DFT results

r2SCAN+rVV10 predicts that the band of the antisymmetric Si-C stretch of CH3 bonded to Si (mixed with the rock of CH3 bonded to Si; N-Si stretch of Si bonded to three C and N; the higher in wavenumber of 2 such; one mode per cell) at the reacting site after the step SiMe3Cl → SiMe3* + Cl* on uncovered TiN(100) (cell covering 1.2 square nanometres) (remark: not checked against measurements; the product may have lower forms) has an infrared intensity (per cell, field normal to the surface) of 6.0 km/mol.
TASK predicts that an As vacancy in the interface region of Al₂O₃ on As-terminated GaAs(001) (9.4 Å into the GaAs from interface 1, the upper As-terminated (001) face of GaAs against Al2O3, at a site bonded to 4 Ga) (remark: one site in one model; the same calculation in HSE06 missed its lab check) has a transition level above valence band of GaAs (+1/-1) of 0.48 eV.
r2SCAN with a full core hole gives the mean spectrum of 8 random O atoms in amorphous In-Zn oxide (In:Zn = 1:2) (defect-free, quenched sample 2, 1 eV broadening, energy scale calibrated to ZnO's measured peak) (remark: not checked against measurements; a learned potential made the glass) a peak cross-section of the O K-edge absorption (1st of 2 peaks) of 0.93 Mb and a peak cross-section of the O K-edge absorption (2nd of 2 peaks) of 0.76 Mb.
HISS predicts that La on Hf's site next to interstitial Cu in monoclinic HfO2 (P21/c) (net spin 0 μB at charge 0 and 1 μB at charge -1, in a metastable form at charge 0) (remark: one charge is never the lowest (negative U); the host also self-traps holes; such values missed their lab check) has an emission width at 0 K (hole capture at charge -1) of 0.57 eV.
r2SCAN+rVV10//rev-vdW-DF2 gives H₂* dissociation to 2 H* on the Ir(211) surface covered with 2.2 EtCp per nm² (1.82 nm² of surface per periodic cell) (remark: the same calculation in rev-vdW-DF2 missed its lab check on clean surfaces' barriers; the saddle is mainly another motion than the bond's breaking; the clean surface's cell may differ in width; the clean surface's value is doubtful; the top lies below the separated reactants or products) an energy of the transition state less that on the clean surface, both relative to the gas of -0.03 eV.
r2SCAN on HSE06 geometries gives a scandium atom occupying a tin lattice site (ScSn) in rutile SnO₂ (P4₂/mnm, no. 136) (charge +1, spin 1, about C2v symmetry, nucleus: Sn with 6 O at 2.00 to 2.18 Å, 2.18 Å from the atom with the most spin, mean of 2 alike) (remark: the isotropic part lacks core polarization) an isotropic ¹¹⁹Sn hyperfine coupling a of 68.8 MHz and an axial ¹¹⁹Sn hyperfine coupling b (A∥ = a + 2b) of 2.31 MHz.
r2SCAN molecular dynamics gives the recoil ejection of S from the surface of molybdenum (100) (clean starting surface, added sulfur coverage 5.1 nm⁻²) (outermost S atom with 5 S-Mo bonds to the surface, 7.471 eV recoil along the outward surface normal, 0.79 nm² cell, 0 K, single trajectory) a kinetic energy of the S along the normal (at 8.13 fs) of 6.73 eV, a kinetic energy of the S along the normal (at 17.01 fs) of 5.29 eV, a kinetic energy of the S along the normal (at 25.47 fs) of 3.85 eV, a kinetic energy of the S along the normal (at 37.99 fs) of 2.21 eV, a kinetic energy of the S along the normal (at 54.43 fs) of 1.37 eV and a kinetic energy of the S along the normal (at 71.41 fs) of 0.93 eV.
RPBE//rev-vdW-DF2 predicts that AlCl adsorbed on the (101̄1) facet of Ni₂Al₃ with Al as the terminating layer (remark: the same calculation in rev-vdW-DF2 missed its lab check) has an adsorption energy (negative if bound) of -2.11 eV and a formation energy (against Al(s), HCl(g) and H2(g)) of -1.77 eV.
RPBE//rev-vdW-DF2 gives the splitting of surface-bound CH₃C(CH₃)NCH into surface-bound CH₃C(CH₂)NCH and one hydrogen adatom on the nickel/silicon-terminated (010) face of NiSi (b the shortest axis, c the longest) an activation barrier from the adsorbed reactant of 0.70 eV.
optB86b-vdW on r2SCAN geometries gives lithium diffusing by the vacancy mechanism in IrO₂ (P4₂/mnm, no. 136) (Ir-site substitutional–vacancy pair, vacancy also on the Ir site) (remark: not checked against measurements; a structure wasn't relaxed in its final electronic state; activation energies built on it missed their lab check) a migration barrier (along [001]) of 4.18 eV, a upper bound on the migration barrier (within the (110) plane) of 4.46 eV and a upper bound on the migration barrier (in all three dimensions) of 4.99 eV.
HSE06 hybrid DFT predicts that H_i defect in amorphous In-Ga-Zn oxide, cation ratio In:Ga:Zn = 3:1:1 (simulation cell of 168 atoms, sample ID 2, Fermi level at the conduction band bottom, energies vs. ½H₂) (remark: a learned potential made the glass; the activation energy is too high, to judge by measurements) has a lowest formation energy plus long-range migration barrier (charge +1) of -0.04 eV.
PBEsol on r2SCAN geometries gives an extra Fe atom in amorphous HfO2 (charge 0, mean over cells' lowest sites) (remark: not checked against measurements; a learned potential made the glass; charge or spin leaves the guest in some cells; the glass settled further in some cells) a solution energy (against bulk Fe) of 2.43 eV and a solution energy (against a free Fe atom) of -3.23 eV.
LAK with a full core hole on r2SCAN geometries gives an O atom (neighbours Ga at 1.82 Å (which has 4 O), Zn at 1.91 Å (4 O), Zn at 1.97 Å (4 O)) in amorphous Ga-Zn-O with Ga:Zn = 1:2 (pristine, quenched model 6, 1 eV broadening, energies calibrated against the measured ZnO peak) (remark: such values missed their lab check; a learned potential made the glass) an onset of the O K-edge absorption (where the cross-section reaches 0.25 Mb) of 532.24 eV, a centroid of the O K-edge absorption (over 528 to 548 eV) of 538.48 eV, a peak energy of the O K-edge absorption (1st of 2 peaks) of 535.6 eV and a peak energy of the O K-edge absorption (2nd of 2 peaks) of 541.7 eV.
transition-state theory on r2SCAN+rVV10 predicts that the reaction O-SiMe2Cl* + O3 → O-SiMeCl(OOOMe)* (oxidant's insertion; following O-H* + SiMe2Cl2 → O-SiMe2Cl* + HCl; the grafted Si is bonded to one O of the surface) on α-cristobalite SiO2(101) with 4.9 single silanols per nm² (1.63 nm² cell) (remark: not checked against measurements; one determinant describes ozone poorly) has a log10 of the rate of crossing the barrier in s⁻¹ (from the gas at 1 Torr, per free site, 100 °C) of -8.7, a log10 of the rate of crossing the barrier in s⁻¹ (from the gas at 1 Torr, per free site, 200 °C) of -6.6, a log10 of the rate of crossing the barrier in s⁻¹ (from the gas at 1 Torr, per free site, 300 °C) of -5.2 and a log10 of the rate of crossing the barrier in s⁻¹ (from the gas at 1 Torr, per free site, 400 °C) of -4.1.
r2SCAN with HSE06 band edges gives a substitutional iron impurity (FeSi) in Si-I (remark: a lower state may be missing; unreliable, as a larger cell changes the relaxation energy greatly; this method missed its lab check on levels) a relaxation energy (electron capture at charge +1) of 0.12 eV and a mean phonon energy (electron capture at charge +1) of 40 meV.
LAK on r2SCAN geometries predicts that an O atom (bonded to 3 In and 1 Zn; 3.21 Å from the defect) at interstitial H (charge +1; as a hydroxyl; nearest metals In at 2.5 Å, In at 2.6 Å, Zn at 2.6 Å, In at 2.7 Å and Zn at 2.7 Å) in amorphous 5:1:3 indium-gallium-zinc oxide (remark: such values missed their lab check; a learned potential made the glass) has a quadrupole coupling C_Q of ¹⁷O of 1.86 MHz.
PBE0-D3(BJ)//ωB97X-D3(BJ) predicts that the gas-phase oxidative addition Rh(EtCp) + HF → RhH(EtCp)F (remark: the same calculation in ωB97M-V missed its lab check on activation energies) has an activation enthalpy at 298 K (from separated reactants, singlet path) of 11.0 kJ/mol.
HSE06 on r2SCAN+rVV10 geometries gives Zn- and W-codoped o-ZrO₂ (Pca2₁), Zn at 6.25% and W at 6.25% of the cation sublattice (σ = 0, Zr₂₈Zn₂W₂O₆₄ SQS (one configuration), homogeneous P reversal through Pbcm, O anions traversing the metal planes) (remark: not checked against measurements) a switching barrier of 145.2 meV per formula unit.
r2SCAN+rVV10 predicts that a lone Zn adatom at a square-microfaceted A step on Rh(111) (remark: this method missed its lab check on barriers; the slab's magnetism may be an artefact) has a hopping barrier on the upper terrace of 0.110 eV, a hopping barrier along the step's foot of 0.475 eV, a barrier for descending the step by a hop, from its upper edge of 0.288 eV, a Ehrlich-Schwoebel barrier by a hop (descent saddle less terrace saddle) of 0.244 eV, a barrier for descending the step by exchange, from its upper edge of 0.705 eV and a Ehrlich-Schwoebel barrier by exchange (descent saddle less terrace saddle) of 0.661 eV.
PBEsol ΔSCF on r2SCAN+rVV10 geometries predicts that a surface In atom (bonded to 5 O, and to Cl of the adsorbate; 1.1 Å below the adsorbate-free surface's top heavy atom; one of 3 alike) beside reacted HfCl4 (split into Cl3Hf (on In and O) and Cl (on In)) on uncovered (111) face of In₂O₃ in its bixbyite form (areal coverage of 0.56 per square nanometer) (remark: its lab check passed, but had no case like this; other products may be lower) has a core-level In 3d5/2 binding-energy shift (relative to the substrate's own line) of 0.43 eV.
r2SCAN on HSE06 geometries predicts that the iron-phosphorus pair (FeGa–PN) in wurtzite GaN (P6₃mc, no. 186) (charge +1, spin 2, about C3v symmetry, nucleus: Ga with 4 N at 1.94 to 1.96 Å, 3.24 Å from the atom with the most spin, mean of 6 alike) (remark: may be spin-contaminated) has a quadrupole coupling eQVzz/h of ⁶⁹Ga of -5.92 MHz and a net spin on the atom (in its Voronoi cell) of 0.012 electrons.
TASK predicts that the H-decorated V_O near the interface between the (001) face of monoclinic HfO₂ and amorphous SiO₂ (m-HfO₂ side of interface 1, defect-interface separation 2.5 Å) (remark: one site in one model; a metastable level in HSE06; the passivant doesn't stay bonded at the defect; a nearby site is lower; a lower state of another sort isn't counted; its depth differs with its charge; the same calculation in HSE06 missed its lab check) has a transition level above valence band of monoclinic HfO2 (+2/+1) of 1.38 eV.
rev-vdW-DF2 predicts that Si₂H₆ on Si-terminated tetragonal MoSi₂(112) in the presence of preadsorbed fluorine (14.5 × 10¹⁴ atoms/cm²) (1.24 nm² of surface per periodic cell) (remark: the surface itself rearranges; the layer rearranges into a lower form than its reference; may include a further rebuilding of the surface) has a net Bader charge on the adsorbate of 0.11 e, a work function change on adsorption of -0.36 eV and a highest harmonic wavenumber of the adsorbate of 2197 cm-1.
r2SCAN with HSE06 band edges gives a niobium atom occupying a germanium lattice site (NbGe) in α-quartz GeO₂ (P3₁21, no. 152) (remark: this method missed its lab check) a highest stable charge of 1 e and a lowest stable charge of -1 e.